1. SrPbRu2O6 (Pmn2_1, No. 31): DFT-PBEsol net magnetization 0.33 μ_B/atom
2. MnPtSn (P4_2/mmc, No. 131): DFT-r2SCAN net magnetization 1.48 μ_B/atom [lab value: MnPtSn (F-43m): saturation moment per atom = 1.17 μB (ground state)]
3. Ge2Fe2O5 (P-3m1, No. 164): vdW-DF net magnetization 0.95 μ_B/atom
4. Ni2FeMo (P4/mmm, No. 123): PW91 net magnetization 0.85 μ_B/atom